DFT results

Formula; Symmetry; Case; Functional; Remark; Result
La3Pd(100) slab; Pnma, No. 62; 10.8 Å film; HISS; doubtful: it includes the strain energy of another functional's geometry; surface energy σ 0.87 J/m^2
Na3Sr3Sb2Bi; -; (10-10) film, about 14 Å thick (on the ordered crystal's own axes), with Ba for the outermost Sr; hybrid DFT (HSE06); -; electron affinity (EA) 1.72 eV